When the reaction Hf(NMe2)4 → Hf(NMe2)4* (between the inhibitors; Hf(NMe2)4 = tetrakis(dimethylamido)hafnium) at a full inhibitor layer of 1,2,4-triazole (bound by triazole → C2H3N3*; 3.8 per nm²), less one molecule per cell, on bare (0001) face of ruthenium (1.57 nm² surface unit cell) is calculated with rev-vdW-DF2//r2SCAN+rVV10 (remark: not checked against measurements; the inhibitors move aside, over an unknown barrier), the energy change of reaction from isolated reactants to adsorbed products is -1.35 eV.

When CH3C(CH2)OH* → CH2C(CH2)OH* + H* on Cu(111) is calculated with RPBE//rev-vdW-DF2 (remark: not checked against measurements), the reaction energy relative to isolated adsorbed species, without coadsorbate interactions is 0.73 eV.

When the reaction MeSO3H → O3SMe* + H* (by O-H scission, opening one of the surface's Si-O bonds; MeSO3H = methanesulfonic acid) on methyl-functionalized amorphous SiO2 (model of SiOCH) with 2.8 Si-CH3/nm² and 1.4 OH/nm² (1.45 nm² surface unit cell) is calculated with r2SCAN+rVV10 (remark: not checked against measurements; one patch of a glass that a learned potential made; the slab may have a lower form), the energy change of reaction from isolated reactants to adsorbed products is 0.35 eV.

When the etch step *RhCl2 + *Cl → RhCl3(g) (the Rh is an adatom, and takes Cl from the terrace) on Rh(111) with a terrace Cl coverage of 1.0 nm⁻² (surface unit cell of 0.99 nm²) is calculated with rev-vdW-DF2//r2SCAN+rVV10 (remark: not checked against measurements; its electronic state is in doubt; r2SCAN+rVV10's magnetism here may be an artefact; the open-shell product is less sure), the ΔEr for forming the separated products is 5.16 eV, the desorption energy (E_des) of the gas-phase product is 4.84 eV and the negative of the adsorption energy of the gaseous product in its most stable adsorbed form found is 4.90 eV.

When the reaction CH3CC* → CH3C* + C* on Al-terminated γ-TiAl(110) is calculated with RPBE//rev-vdW-DF2 (remark: not checked against measurements), the reaction energy relative to isolated adsorbed species, without coadsorbate interactions is 0.20 eV.

When the reaction NO* → N* + O* on N-terminated ε-TaN(10-11) is calculated with r2SCAN+rVV10//rev-vdW-DF2 (remark: not checked against measurements), the reaction energy relative to isolated adsorbed species, without coadsorbate interactions is -2.93 eV.

We ran rev-vdW-DF2 on TiF* -> Ti* + F* on TiN(100) terminated by both N and Ti (remark: this method puts whole depositions too far uphill) and found that its reaction energy relative to isolated adsorbed species, without coadsorbate interactions is 1.06 eV.

We ran RPBE//rev-vdW-DF2 on hydrogen atom transfer from adsorbed BHN(C(CH3)(NCH(CH3)2))(CH(CH3)2) to the Co(0001) surface leaving adsorbed BN(C(CH3)(NCH(CH3)2))(CH(CH3)2) (remark: not checked against measurements) and found that its reaction energy relative to isolated adsorbed species, without coadsorbate interactions is -0.35 eV.

When the reaction Mo((CH3)3CNH)((CH3)3CN)(NH)* → Mo((CH3)3CN)(NH)* + (CH3)3CNH* on Mo/N-terminated β-Mo2N(001) is calculated with RPBE//rev-vdW-DF2 (remark: this method puts whole depositions too far uphill; the program warned about an electronic state), the reaction energy relative to isolated adsorbed species, without coadsorbate interactions is 0.16 eV.

When the reaction AlBrI* → AlI* + Br* on Al-terminated Al3Ta(110) is calculated with rev-vdW-DF2 (remark: this method puts whole depositions too far uphill; the surface itself rearranges), the reaction energy relative to isolated adsorbed species, without coadsorbate interactions is 0.42 eV.

We ran r2SCAN+rVV10 on the ligand transfer F* + Sn(acac)2 → acac* + SnF(acac), which hands acac to a top In atom (originally bonded to 6 F) on (01-12) InF3 surface (surface unit cell of 1.17 nm²) (remark: not checked against measurements) and found that its E_rxn, isolated reactants to isolated products is -0.64 eV.

When MoO(C2H4)Cl2(ads) → MoOCl2(ads) + C2H4(ads) on Mo(110) is calculated with RPBE//rev-vdW-DF2 (remark: this method puts whole depositions too far uphill), the reaction energy relative to isolated adsorbed species, without coadsorbate interactions is -0.35 eV.

When the reaction Ir(cod)(Cp)* → Ir(cod)* + (Cp)* on Ir(111) (cod: 1,5-cyclooctadiene) is calculated with RPBE//rev-vdW-DF2 (remark: this method puts whole depositions too far uphill), the reaction energy relative to isolated adsorbed species, without coadsorbate interactions is -2.21 eV.

We ran RPBE//rev-vdW-DF2 on the reaction TiF4* + SiI3* → TiF3* + SiFI3* on Si-terminated C54-TiSi2(111) (remark: this method puts whole depositions too far uphill) and found that its reaction energy relative to isolated adsorbed species, without coadsorbate interactions is 0.74 eV.

When the reaction WHCp2* → WH(Cp)* + (Cp)* on W(110) is calculated with optB88-vdW//rev-vdW-DF2 (remark: this method puts whole depositions too far uphill), the reaction energy relative to isolated adsorbed species, without coadsorbate interactions is -0.32 eV.

When the reaction Hf-O + H2 → Hf-H + H-O of one molecule with one Hf-O bond in amorphous HfSiO4 (lowest found in a search over such bonds) is calculated with r2SCAN on r2SCAN+rVV10 geometries (remark: the same calculation in r2SCAN+rVV10 missed its lab check on reaction energies; a learned potential made the glass; the search is unsure in glasses with a metal; the attacked bond doesn't fully break), the ΔE_rxn (vs. free molecule + empty glass, negative = favourable) is 0.28 eV.

When the etch step (*Si)SiF3 → *SiF + SiF2(g) (SiF2 leaving; once the site has reacted with 2 F2) on Si(100)-(2×1):F with one F on each dimer atom (surface unit cell of 1.18 nm²) is calculated with rev-vdW-DF2//r2SCAN+rVV10 (remark: not checked against measurements), the reaction energy to the adsorbed products, before desorption is 1.78 eV.

When the reaction HCO* → CH* + O* on Al/Sc-terminated Al3Sc(111) is calculated with r2SCAN+rVV10//rev-vdW-DF2 (remark: not checked against measurements), the reaction energy relative to isolated adsorbed species, without coadsorbate interactions is -2.09 eV.

When the reaction SiH3* + H* → SiH2* + H2(g) (elimination from an adsorbed fragment; the group's H leaves with the other site's H) at the two atoms of one dimer (Ge-SiH3 and Ge-H) on H/Si(001)-(2×1), H-covered everywhere but the reaction site (surface cell area 2.36 nm²) is calculated with HSE06-D3(BJ)//r2SCAN+rVV10 (remark: not checked against measurements; a structure isn't fully relaxed; the path's product lies well above the lowest), the reaction energy to the adsorbed products, before desorption is 2.38 eV and the E_des of the gaseous product is 0.04 eV.

When the reaction O-H* + TiCl4 → O-TiCl3* + HCl on amorphous TiO2 with 4.1 OH per nm² (1.46 nm² cell) is calculated with ωB97M-V//r2SCAN+rVV10 (remark: not checked against measurements; one patch of a glass that a learned potential made), the energy change of reaction from isolated reactants to adsorbed products is -1.33 eV, the ΔE, separated reactants → separated products is -0.86 eV and the product desorption energy is 0.47 eV.

We ran HSE06-D3(BJ)//r2SCAN+rVV10 on the reaction O-H* + BCl3 → O-BCl2* + HCl on amorphous HfO2 with 6.7 OH per nm² (1.19 nm² cell) (remark: not checked against measurements; one patch of a glass that a learned potential made) and found that its ΔE, separated reactants → separated products is -1.12 eV.

We ran RPBE//rev-vdW-DF2 on the dissociation of adsorbed SiH3SiH2SiH2 into adsorbed SiH2SiH2 and SiH3 on the Si-terminated NiSi2(111) surface (remark: not checked against measurements) and found that its reaction energy relative to isolated adsorbed species, without coadsorbate interactions is -0.76 eV.

We ran optB88-vdW//r2SCAN+rVV10 on the reaction [C4H12NSi]* + Hf(NMe2)4 → NMe2* + [C4H12NSi]Hf(NMe2)3* (Hf(NMe2)4 = tetrakis(dimethylamido)hafnium) at a full inhibitor layer of (dimethylamino)trimethylsilane (bound by SiMe3(NMe2) → SiC4H12N* + CH3*; 0.9 per nm²) on bare amorphous Al2O3 (1.11 nm² cell) (remark: not checked against measurements; one patch of a glass that a learned potential made) and found that its energy change of reaction from isolated reactants to adsorbed products is -1.15 eV.

We ran RPBE//rev-vdW-DF2 on the reaction NbH3Cp2* → NbH3(Cp)* + (Cp)* on Si-terminated NbSi2(10-12) (remark: this method puts whole depositions too far uphill; the surface itself rearranges) and found that its reaction energy relative to isolated adsorbed species, without coadsorbate interactions is -1.00 eV.